First-principles data

## Zn3S2Se [P-4m2], Te substituting for Se, 1 in 8
SG4 results
remark: doubtful: it includes the strain energy of another functional's geometry
substitution energy: 0.85 eV

## ScAu2Zn [Fm-3m], Ta dopant on a Sc site, 1 in 8
LDA+SOC results
substitution energy: 2.26 eV

## cubic gallium antimonide, Be dopant on a Ga site, 1 in 16
HSE06 hybrid DFT results
remark: doubtful: it includes the strain energy of another functional's geometry
substitution energy: 0.91 eV

## Sr3CoRuO6 [R-3c], Nb substituting for Ru, 1 in 4
HSE06 hybrid DFT results
remark: doubtful: it includes the strain energy of another functional's geometry
substitution energy: -5.03 eV